DFT results

When MoTaCa2O6 (#11) is calculated with an independent-particle absorption spectrum (r²SCAN, shifted to HSE06's gap), the computed absorption onset offset E_onset − Eg is 0.16 eV, the birefringence Δn at 589 nm is 0.223 and the n at 589 nm is 2.97.
We ran r²SCAN+rVV10, with independent particles on Au2SiTe2Se (#44) and found that its thin-film extinction coefficient (k) at λ = 365 nm is 1.80 and its film refractive index at 365 nm is 2.96.
When a (11-26)-oriented surface of CuPt-ordered Ga2AsP is calculated with r2SCAN, the γ_surf is 1.0 J/m².
We ran the Boltzmann equation for a metal (r²SCAN, scaled by Ziman's formula, with PBEsol's spin-orbit correction) on NiAs-type CuSn (P63/mmc) and found that its r2SCAN Ziman electron-phonon resistivity at 77 K, SOC-corrected where applicable is 1.20 μΩ-cm.
We ran optB86b-vdW on 3R-Ta2CS2 (R-3m) and found that its crystal density is 9.14 g/cm³, its formation energy with respect to competing phases is -44 meV atom⁻¹ and its DOS(EF) is 0.28 per eV per atom.
When Co4ZrHo (#216) is calculated with r2SCAN (remark: 4f moments left out), the maximum local moment m_max is 1.34 μ_B, the μ_0M_s is 0.48 T, the abs(P(EF)) is 23 % and the energy gain of the FM state over the most stable alternative spin configuration is 36 meV per magnetic atom.
We ran HSE06 on MoNdBO6 (#14) (remark: 4f levels left out) and found that its computed band gap is 5.0 eV.
We ran HSE06 on MnZnLa2O6 (#148) and found that its computed band gap is 3.6 eV.
When CdAg2SiTe4 (#121) is calculated with AMSET without the carriers' screening of phonons (r²SCAN's bands fitted to HSE06's, with spin-orbit coupling), the electron mobility at 300 K (AMSET) is 760 cm²/(V s), the maximum n-type power factor at 300 K (AMSET) is 4.7 μW/(cm K²), the AMSET-predicted Seebeck coefficient α at 300 K for 10¹⁹ cm⁻³ electron doping is -85 μV K⁻¹, the zT_max (n-type, 300 K, assumed κ_lat) is 0.13, the AMSET-calculated n-type mobility at 300 K along the axis with the second-highest mobility is 758 cm²/(V s) and the electron POP scattering rate at 300 K (undoped crystal) is 18.2 per ps.
When CuB4O7 (Cmcm) is calculated with r²SCAN+U, the crystal density is 4.07 g/cm³ and the formation energy with respect to competing phases is 22 meV atom⁻¹.
When Tb3P2S (#71) is calculated with r2SCAN, the crystal density is 7.02 g/cm³, the formation energy with respect to competing phases is -7 meV atom⁻¹ and the DOS(EF) is 0.23 per eV per atom.
When In2Sr2SeS4 (#164) is calculated with HSE06+D3, the net spin moment is 0.0 μ_B/atom.
When Zn2MgS3 (#36) (temperature: 300) is calculated with HSE06, the highest principal lattice thermal conductivity at 300 K from the Peierls–Boltzmann equation with the HSE06 hybrid functional is 16.72 W/mK, the mean phonon thermal conductivity κph at 300 K for isotopically pure material (Boltzmann transport, HSE06) is 15.95 W/mK, the τ_4ph⁻¹/τ_tot⁻¹ for heat-carrying phonons at T = 300 K (HSE06, Boltzmann equation) is 9.5 %, the cutoff MFP giving half of the total lattice thermal conductivity at 300 K by the BTE with the HSE06 hybrid functional is 284.6 nm, the BTE-calculated a-axis lattice thermal conductivity κL at T = 300 K at the HSE06 level is 14.42 W/mK and the bb component of the lattice thermal conductivity tensor at 300 K (BTE with HSE06 force constants) is 15.36 W/mK.
When AlInN2 (#26) is calculated with HSE06, the formation energy per atom is -0.7 eV/atom.
When Mn2CuS4 (#227) is calculated with r2SCAN, the maximum local moment m_max is 3.54 μ_B, the μ_0M_s is 0.67 T, the abs(P(EF)) is 100 % and the energy gain of the FM state over the most stable alternative spin configuration is 30 meV per magnetic atom.
We ran Boltzmann equation in PET-MAD, on a structure that the potential relaxed and DFT didn't on Sc2GeTe4 (#166) (temperature: 300) and found that its Tr(κL)/3 at 300 K (BTE, ML interatomic potential) is 1.63 W/mK, its direction-averaged LTC in the isotopically pure limit at 300 K (MLP-based phonon BTE) is 1.64 W/mK, its mean relative phonon linewidth at 300 K (BTE, machine-learning potential) is 3.98 %, its relative coherence contribution to the lattice thermal conductivity at 300 K (BTE, machine-learned potential) is 10.54 %, its relative contribution of four-phonon processes to the scattering of heat-carrying modes at 300 K, from the Boltzmann transport equation with a machine-learned potential is 11.5 % and its mean free path above which phonons carry half of the heat at 300 K (Boltzmann transport, machine-learned potential) is 31.3 nm.